CaMgGe [P-62m] was studied in SOGGA11, where its lowest optical phonon at the zone centre (negative if imaginary) equals 76.46 cm⁻¹, its onset of strong absorption (10 per μm) equals 1.502 eV, its reflectance at 589 nm equals 57.36 %, its refractive index at 589 nm equals 4.516, its extinction coefficient at 589 nm equals 3.456 and its refractive index at 193 nm equals 0.843.